DFT results

Task: estimate the r2SCAN+rVV10 result for SiMe4 adsorbed on fluorinated monoclinic HfO2(-111), with 18.3 F per nm² (molecular adsorption, coverage 0.76 nm⁻²) (remark: not checked against measurements; the surface is metastable, as it has a lower form; a bond of the surface opens).
Answer: adsorption energy, negative when adsorption is favourable -0.43 eV

Q: What does rev-vdW-DF2 give for Si₂H₆ on Si-terminated RhSi(011) (MnP prototype, axes b < a < c) (remark: this method missed its lab check; some starts fell apart, so it may be short-lived)?
A: The surface binding energy of the adsorbate, Eb (negative if bound) is -0.86 eV and the energy of formation from SiH₄(g) and H₂(g) is -0.75 eV.

Task: estimate the optB88-vdW//rev-vdW-DF2 result for C₂H₄/CoAl(110) with mixed Al/Co termination (remark: the same calculation in rev-vdW-DF2 missed its lab check).
Answer: surface binding energy of the adsorbate, Eb (negative if bound) -1.25 eV and energy of formation from CH₄(g) and H₂(g) 1.07 eV

Q: What does RPA@PBEsol//r2SCAN+rVV10 give for SiH4 adsorbed on α-cristobalite SiO2(101) with 4.9 F per nm² (coverage 0.61 per nm², intact) (remark: not checked against measurements)?
A: The adsorption energy, negative when adsorption is favourable is -0.12 eV.

Q: What does r2SCAN+rVV10//rev-vdW-DF2 give for HCN(ads) on CN-precovered Rh(111) with a CN areal density of 2.0 × 10^14 cm⁻² (1.01 nm² surface supercell) (remark: the same calculation in rev-vdW-DF2 missed its lab check on clean surfaces; the slab's lower magnetic state isn't used)?
A: The surface binding energy of the adsorbate, Eb (negative if bound) is -1.70 eV and the adsorption energy difference from the bare surface (positive if weaker) is 0.09 eV.

Task: estimate the r2SCAN+rVV10//rev-vdW-DF2 result for Ni(iPr-amd)2 adsorbed on Al/Ni-terminated NiAl(110) precovered with 7.3 CH3 per nm² (1.64 nm² cell, iPr-amd: N,N'-diisopropylacetamidinate) (remark: the same calculation in rev-vdW-DF2 missed its lab check on clean surfaces).
Answer: surface binding energy of the adsorbate, Eb (negative if bound) -1.23 eV

Q: What does RPBE-D3//r2SCAN+rVV10 give for NEt3 adsorbed on Si(100)-(2×1), with one Cl on each dimer atom (molecular adsorption, coverage 0.85 nm⁻²) (remark: not checked against measurements)?
A: The adsorption energy, negative when adsorption is favourable is -0.39 eV.

Q: What does rev-vdW-DF2//r2SCAN+rVV10 give for Cr(CO)₆ adsorbed at the fluorinated (0001) face of α-Al₂O₃, 15.3 bridging F per square nanometre (molecular adsorption, coverage 0.73 nm⁻²) (remark: not checked against measurements)?
A: The adsorption energy, negative when adsorption is favourable is -0.29 eV.

Q: What does RPBE-D3//r2SCAN+rVV10 give for tricarbonyl(2,3-dimethylbutadiene)ruthenium adsorbed on hydroxylated monoclinic ZrO2(-111), with 4.5 bridging OH per nm² (molecular adsorption, coverage 0.75 nm⁻²) (remark: not checked against measurements)?
A: The adsorption energy, negative when adsorption is favourable is -0.87 eV.

Q: What does vdW-DF2 give for benzaldehyde adsorbed on Ru(0001), with a quarter layer of O in hcp hollows (2×2) (molecular adsorption, coverage 0.99 nm⁻²) (remark: not checked against measurements; a bond of the surface opens)?
A: The adsorption energy, negative when adsorption is favourable is 0.59 eV.

Task: estimate the optB88-vdW//rev-vdW-DF2 result for H₂ on Mo(110) with 3.6 preadsorbed Br atoms per nm² (1.12 nm² surface supercell) (remark: the same calculation in rev-vdW-DF2 missed its lab check on clean surfaces).
Answer: surface binding energy of the adsorbate, Eb (negative if bound) -0.33 eV

Q: What does vdW-DF2 give for AlH3(NMe3) adsorbed on bare Ir(111) (molecular adsorption, coverage 0.98 nm⁻²) (remark: the same calculation in r2SCAN+rVV10 missed its lab check; at best metastable, as a reacted form is lower in r2SCAN+rVV10)?
A: The adsorption energy, negative when adsorption is favourable is -0.29 eV.